r2SCAN gives AsBiC<sub>2</sub>Zr<sub>4</sub> (P-6m2) an imaginary dielectric function ε<sub>2</sub> (interband only) at 3 eV of 11 and an imaginary dielectric function ε<sub>2</sub> (interband only) at 5 eV of 9.5. r2SCAN+rVV10 gives the barium palladium gold antimonide Ba<sub>2</sub>Pd<sub>3</sub>AuSb<sub>4</sub> (P-4m2) an imaginary dielectric function ε<sub>2</sub> (interband only) at 0.5 eV of 55, an imaginary dielectric function ε<sub>2</sub> (interband only) at 0.75 eV of 39, an imaginary dielectric function ε<sub>2</sub> (interband only) at 1 eV of 28, an imaginary dielectric function ε<sub>2</sub> (interband only) at 1.25 eV of 18, an imaginary dielectric function ε<sub>2</sub> (interband only) at 1.5 eV of 11 and an imaginary dielectric function ε<sub>2</sub> (interband only) at 2 eV of 8.7. r2SCAN gives La2Cu5Al12 (R-3m) an imaginary dielectric function ε<sub>2</sub> (interband only) at 3 eV of 14 and an imaginary dielectric function ε<sub>2</sub> (interband only) at 5 eV of 6.9. r2SCAN gives PdPt<sub>2</sub>In<sub>2</sub> intermetallic (C2/c) an imaginary dielectric function ε<sub>2</sub> (interband only) at 3 eV of 11 and an imaginary dielectric function ε<sub>2</sub> (interband only) at 5 eV of 7.5. r2SCAN gives Hf2Ni3Ag (P4mm) an imaginary dielectric function ε<sub>2</sub> (interband only) at 0.5 eV of 39, an imaginary dielectric function ε<sub>2</sub> (interband only) at 0.75 eV of 27, an imaginary dielectric function ε<sub>2</sub> (interband only) at 1 eV of 16, an imaginary dielectric function ε<sub>2</sub> (interband only) at 1.25 eV of 11, an imaginary dielectric function ε<sub>2</sub> (interband only) at 1.5 eV of 11 and an imaginary dielectric function ε<sub>2</sub> (interband only) at 2 eV of 12. r2SCAN predicts that HfMnAs2 (P-3m1) has an imaginary dielectric function ε<sub>2</sub> (interband only) at 0.5 eV of 50, an imaginary dielectric function ε<sub>2</sub> (interband only) at 0.75 eV of 39, an imaginary dielectric function ε<sub>2</sub> (interband only) at 1 eV of 34, an imaginary dielectric function ε<sub>2</sub> (interband only) at 1.25 eV of 27, an imaginary dielectric function ε<sub>2</sub> (interband only) at 1.5 eV of 23 and an imaginary dielectric function ε<sub>2</sub> (interband only) at 2 eV of 16. r2SCAN gives the strontium copper zinc germanide Sr<sub>2</sub>Cu<sub>4</sub>ZnGe<sub>3</sub> (P-4m2) an imaginary dielectric function ε<sub>2</sub> (interband only) at 0.5 eV of 71, an imaginary dielectric function ε<sub>2</sub> (interband only) at 0.75 eV of 34, an imaginary dielectric function ε<sub>2</sub> (interband only) at 1 eV of 29, an imaginary dielectric function ε<sub>2</sub> (interband only) at 1.25 eV of 21, an imaginary dielectric function ε<sub>2</sub> (interband only) at 1.5 eV of 19 and an imaginary dielectric function ε<sub>2</sub> (interband only) at 2 eV of 13. r2SCAN gives LiGa intermetallic (Fd-3m) an imaginary dielectric function ε<sub>2</sub> (interband only) at 3 eV of 29 and an imaginary dielectric function ε<sub>2</sub> (interband only) at 5 eV of 4.3.